Within r2SCAN, Ru on the Rh site (Ru_Rh) (next to 4 Ir and 8 Rh) in intermetallic IrRh₆Zn in P4/mmm, no. 123 (1 out of 24) is found to have a cell length a of 3.801 Å, a cell length c of 7.613 Å, an average of the 12 shortest interatomic distances from the doping site of 2.668 Å and an atomic volume change ΔΩ/Ω_0 of 0.000 %.

Within r²SCAN+SOC, the (001) face of intermetallic Au₅Zn₂ in C2/c, no. 15 (film thickness 11.0 Å) is found to have a vacuum work function of 4.78 eV.

Mn2Ni12InGa in I4/mmm was studied in PBEsol+DMFT, where its maximum long-time d-shell magnetic moment in the paramagnetic phase equals 3.418 Bohr magnetons and its largest instantaneous d-shell magnetic moment equals 3.612 Bohr magnetons.

Ta substituting for Zr (next to 4 S and 2 Se) in ZrSSe in Pm (1 in 8) was studied in BEEF-vdW, where its substitution energy E_sub equals 2.10 eV.

Neutral antisite Al on the Mo sublattice (Al_Mo) in intermetallic MoAl₂ in Cmcm, no. 63 (simulation box of 36 atoms) was studied in PBEsol, where its average DOS within approximately ±0.4 eV of the Fermi level equals 0.267 states/eV per atom.

Ga substituting for Mn (8-fold site) in La3Mn2Sb3O14 in R-3m (1 in 4) was studied in r²SCAN+rVV10, where its calculated max. energy gap near E_F equals 0.668 eV and its calculated energy gap between occupied and unoccupied states equals 0.000 eV.

Within SevenNet-0 (machine-learned potential), intermetallic Rh₅Cu in P4/mmm, no. 123 is found to have a formation energy of 0.04 eV per atom.

The (100) face of CdZn₂SSe₂ in I4̄m2, no. 119 (film thickness 8.0 Å) was studied in PBEsol, where its surface energy σ equals 0.38 J/m^2.

Cs₄K₄TeSe₃ in I4mm, no. 107 was studied in evGW0@r²SCAN, where its calculated bandgap energy equals 3.31 eV.

Within PET-OMat-S (machine-learned potential), Pb on the Pd site (Pb_Pd) in intermetallic TiPd₂ in I4/mmm, no. 139 (1 out of 18) is found to have a substitution energy E_sub of 0.76 eV.

Within r²SCAN+SOC, the (010) face of InAuAs₂ (indium gold arsenide) in C2/m, no. 12 (film thickness 5.5 Å) (remark: doubtful) is found to have an average DOS within approximately ±0.2 eV of the Fermi level of 0.301 states/eV per atom.

Within r2SCAN, N on the S site (N_S) in TiS (titanium sulfide) in P6̄m2, no. 187 (1 out of 18) is found to have a cell length a of 3.247 Å, a cell length c of 3.190 Å, an average of the 6 shortest interatomic distances from the doping site of 2.298 Å and an atomic volume change ΔΩ/Ω_0 of -1.806 %.

Ge on the Si site (Ge_Si) in Ba₂SiO₄ in P2₁/m, no. 11 (1 out of 8) was studied in r2SCAN, where its calculated max. energy gap near E_F equals 5.100 eV and its calculated energy gap between occupied and unoccupied states equals 5.100 eV.

Within WC, the (001) surface of HfVGe in P4/nmm (7.2 Å film) is found to have a vacuum work function of 3.31 eV.

The (110) face of SrAgO₂ (strontium silver oxide) in C2/m, no. 12 (film thickness 20.0 Å) was studied in PBEsol, where its vacuum work function equals 5.38 eV.

Within HSE06, neutral antisite Ag on the Al sublattice (Ag_Al) (site 1 of 2) in intermetallic Sc₄AgAl₃ in Pmmm, no. 47 (32-atom supercell, referenced to the pure elements) (remark: doubtful: it includes the strain energy of another functional's geometry) is found to have an E_form of 0.38 eV.

Within HSE06, NiAuSn6 in R-3 is found to have a calculated bandgap energy of 0.00 eV.

Within PBEsol, a neutral Ti-site vacancy (V_Ti) in intermetallic TiTaCo₃Cu in R3m, no. 160 (24-atom supercell, referenced to the pure elements) is found to have an E_form of 3.05 eV.

The (001) face of MgMnF₄ (magnesium manganese fluoride) in C2/c, no. 15 (film thickness 7.3 Å) was studied in PBEsol, where its net spin moment equals 0.83 μB/atom.

An isolated sheet of Hf₂NbSnS₈ (hafnium niobium tin sulfide) in P2/m, no. 10 (number of layers: 1) was studied in r²SCAN+D3(BJ)-ATM+SOC, where its average DOS within approximately ±0.2 eV of the Fermi level equals 0.264 states/eV per atom.

Hf on the Nb site (Hf_Nb) in La₃NbO₇ (lanthanum niobium oxide) in C222₁, no. 20 (1 out of 4) was studied in PBEsol, where its calculated max. energy gap near E_F equals 3.303 eV and its calculated energy gap between occupied and unoccupied states equals 0.000 eV. In experiments on undoped La3NbO7 (phase not stated), the band gap is 3.9 eV (powder).

The (010) face of intermetallic Mg₂ZrIr₃ in Cmmm, no. 65 (film thickness 6.7 Å) was studied in BEEF-vdW, where its vacuum work function equals 4.68 eV.

Within rev-vdW-DF2, an isolated sheet of Pt₃PdSe₈ (platinum palladium selenide) in R3̄m, no. 166 (number of layers: 1) is found to have a formation energy of -0.23 eV per atom.

The (101̄0) face of Be₃ZnCd₂Se₃Te₃ in P31m, no. 157 (film thickness 6.1 Å) was studied in sX-LDA, where its EA equals 3.58 eV.